Within r²SCAN, monoclinic CaMg3Zn in P21/m is found to have a formation enthalpy of -0.1 eV per atom. Within WC, cubic FMg2N in Fd-3m (remark: doubtful: it includes the strain energy of another functional's geometry) is found to have a formation enthalpy of -1.8 eV per atom. Within LDA, tetragonal Hf2In3Mg in P4/mmm is found to have a formation enthalpy of -0.2 eV per atom. orthorhombic PdV4 in Fmmm was studied in vdW-DF (remark: doubtful: it includes the strain energy of another functional's geometry), where its formation enthalpy equals -0.1 eV per atom.